Cs<sub>3</sub>Rb<sub>2</sub>NpF<sub>9</sub> [P-3m1] was studied in r2SCAN, where its density of states effective mass for electrons equals 21 m_0, its effective density of states at the conduction band edge at 300 K equals 2.3e+21 cm⁻³, its separation between the lowest conduction band and the next one of the same spin equals 0.22 eV, its effective hole mass for density of states calculations equals 34 m_0, its hole effective density of states (Nv) at 300 K equals 5e+21 cm⁻³ and its separation of the two highest valence bands in the VBM spin channel equals 0.00 eV. Within r2SCAN+U+rVV10, RbFe2Cl6 [C2] is found to have a density of states effective mass for electrons of 9.9 m_0, an effective density of states at the conduction band edge at 300 K of 7.8e+20 cm⁻³, a separation between the lowest conduction band and the next one of the same spin of 0.00 eV, a valence-band hole effective mass of 18 m_0, an effective hole mass for density of states calculations of 11 m_0 and a hole effective density of states (Nv) at 300 K of 9.3e+20 cm⁻³. RbNaCd<sub>3</sub>S<sub>4</sub> [Cm] was studied in r2SCAN+rVV10, where its density of states effective mass for electrons equals 0.24 m_0, its effective density of states at the conduction band edge at 300 K equals 3e+18 cm⁻³, its energy separation between the two lowest conduction bands equals 1.70 eV, its valence-band hole effective mass equals 1.7 m_0, its effective hole mass for density of states calculations equals 5.3 m_0 and its hole effective density of states (Nv) at 300 K equals 3.1e+20 cm⁻³. Within r2SCAN, BaReO4Cl [Pmn21] is found to have a density of states effective mass for electrons of 19 m_0, an effective density of states at the conduction band edge at 300 K of 2.1e+21 cm⁻³, an energy separation between the two lowest conduction bands of 0.00 eV, a valence-band hole effective mass of 2.5 m_0, an effective hole mass for density of states calculations of 3.4 m_0 and a hole effective density of states (Nv) at 300 K of 1.6e+20 cm⁻³. Within r2SCAN+U, Li<sub>7</sub>Co<sub>5</sub>O<sub>12</sub> [P-1] is found to have a density of states effective mass for electrons of 12 m_0, an effective density of states at the conduction band edge at 300 K of 1.1e+21 cm⁻³, a separation between the lowest conduction band and the next one of the same spin of 0.41 eV, a valence-band hole effective mass of 5.2 m_0, an effective hole mass for density of states calculations of 15 m_0 and a hole effective density of states (Nv) at 300 K of 1.5e+21 cm⁻³. FrPaS₃ [Pm3̄m, no. 221] was studied in r2SCAN+rVV10, where its density of states effective mass for electrons equals 7.8 m_0, its effective density of states at the conduction band edge at 300 K equals 5.5e+20 cm⁻³, its energy separation between the two lowest conduction bands equals 0.00 eV, its valence-band hole effective mass equals 0.67 m_0, its effective hole mass for density of states calculations equals 3.5 m_0 and its hole effective density of states (Nv) at 300 K equals 1.7e+20 cm⁻³. Rb<sub>2</sub>SrCeBr<sub>8</sub> [P2/m] was studied in r2SCAN+rVV10, where its density of states effective mass for electrons equals 28 m_0, its effective density of states at the conduction band edge at 300 K equals 3.8e+21 cm⁻³, its energy separation between the two lowest conduction bands equals 0.12 eV, its valence-band hole effective mass equals 24 m_0, its effective hole mass for density of states calculations equals 14 m_0 and its hole effective density of states (Nv) at 300 K equals 1.3e+21 cm⁻³. Within r2SCAN, ordered Na<sub>0.25</sub>Li<sub>0.75</sub>NH<sub>2</sub> [I-4] is found to have a density of states effective mass for electrons of 0.56 m_0, an effective density of states at the conduction band edge at 300 K of 1e+19 cm⁻³, an energy separation between the two lowest conduction bands of 2.12 eV, a valence-band hole effective mass of 5.3 m_0, an effective hole mass for density of states calculations of 13 m_0 and a hole effective density of states (Nv) at 300 K of 1.1e+21 cm⁻³. Ag<sub>2</sub>PS<sub>3</sub> [P2<sub>1</sub>2<sub>1</sub>2<sub>1</sub>] was studied in r2SCAN, where its density of states effective mass for electrons equals 1.2 m_0, its effective density of states at the conduction band edge at 300 K equals 3.4e+19 cm⁻³, its energy separation between the two lowest conduction bands equals 0.00 eV, its valence-band hole effective mass equals 2.4 m_0, its effective hole mass for density of states calculations equals 6.3 m_0 and its hole effective density of states (Nv) at 300 K equals 4e+20 cm⁻³. Sr<sub>3</sub>Y<sub>2</sub>BiCu<sub>3</sub>FeO<sub>12</sub> [Amm2] was studied in r2SCAN+U, where its density of states effective mass for electrons equals 1.4 m_0, its effective density of states at the conduction band edge at 300 K equals 4.1e+19 cm⁻³, its separation between the lowest conduction band and the next one of the same spin equals 0.12 eV, its E<sub>CBM</sub>(opposite spin) − E<sub>CBM</sub> equals 0.07 eV, its valence-band hole effective mass equals 0.68 m_0 and its effective hole mass for density of states calculations equals 1.6 m_0. Within r2SCAN, NaPbF<sub>5</sub> [C2/c] is found to have a density of states effective mass for electrons of 0.91 m_0, an effective density of states at the conduction band edge at 300 K of 2.2e+19 cm⁻³, an energy separation between the two lowest conduction bands of 1.33 eV, a valence-band hole effective mass of 11 m_0, an effective hole mass for density of states calculations of 10 m_0 and a hole effective density of states (Nv) at 300 K of 8.3e+20 cm⁻³. SrCuZnF<sub>6</sub> [C2] was studied in r2SCAN, where its density of states effective mass for electrons equals 10 m_0, its effective density of states at the conduction band edge at 300 K equals 8.4e+20 cm⁻³, its separation between the lowest conduction band and the next one of the same spin equals 0.00 eV, its E<sub>CBM</sub>(opposite spin) − E<sub>CBM</sub> equals 2.66 eV, its effective hole mass for density of states calculations equals 22 m_0 and its hole effective density of states (Nv) at 300 K equals 2.6e+21 cm⁻³. Within r2SCAN+U+rVV10, NaTlWCl<sub>6</sub> [P-31c] is found to have a density of states effective mass for electrons of 5.4 m_0, an effective density of states at the conduction band edge at 300 K of 3.2e+20 cm⁻³, a separation between the lowest conduction band and the next one of the same spin of 0.94 eV, a valence-band hole effective mass of 4.3 m_0, an effective hole mass for density of states calculations of 4.4 m_0 and a hole effective density of states (Nv) at 300 K of 2.3e+20 cm⁻³. Within r2SCAN+rVV10, Na<sub>2</sub>Tl<sub>3</sub>AgCl<sub>6</sub> [C2/m] is found to have a density of states effective mass for electrons of 1.2 m_0, an effective density of states at the conduction band edge at 300 K of 3.4e+19 cm⁻³, an energy separation between the two lowest conduction bands of 0.84 eV, a valence-band hole effective mass of 1.4 m_0, an effective hole mass for density of states calculations of 3.2 m_0 and a hole effective density of states (Nv) at 300 K of 1.4e+20 cm⁻³. Within r2SCAN+U, CsVO(PO<sub>4</sub>) [P2<sub>1</sub>2<sub>1</sub>2<sub>1</sub>] is found to have a density of states effective mass for electrons of 7.7 m_0, an effective density of states at the conduction band edge at 300 K of 5.4e+20 cm⁻³, a separation between the lowest conduction band and the next one of the same spin of 0.00 eV, an E<sub>CBM</sub>(opposite spin) − E<sub>CBM</sub> of 0.69 eV, a valence-band hole effective mass of 49 m_0 and an effective hole mass for density of states calculations of 17 m_0. CuCrHfSe<sub>4</sub> [Imma] was studied in r2SCAN, where its density of states effective mass for electrons equals 0.27 m_0, its effective density of states at the conduction band edge at 300 K equals 3.5e+18 cm⁻³, its separation between the lowest conduction band and the next one of the same spin equals 0.14 eV, its valence-band hole effective mass equals 0.52 m_0, its effective hole mass for density of states calculations equals 0.74 m_0 and its hole effective density of states (Nv) at 300 K equals 1.6e+19 cm⁻³.